First-principles data

clean (001) face of TiSi₂ in the C54 structure, surface Ti atom (bonded to 7 Si, and to 5 C of the adsorbate; 0.5 Å above the adsorbate-free surface's top heavy atom) beside reacted HfCp(NMe2)3 (split into C6H18HfN3 (on Si and Ti) and C5H5 (on Ti)), adsorption density 0.64 nm⁻² by r2SCAN+rVV10 (remark: the thin slab distorts; the surface is metastable, as it has a lower form; other products may be lower) -> shortest bond length Ti-Si 2.58 Å, longest bond length Ti-Si 3.09 Å, shortest bond length Ti-C (to the adsorbate) 2.36 Å, longest bond length Ti-C (to the adsorbate) 2.46 Å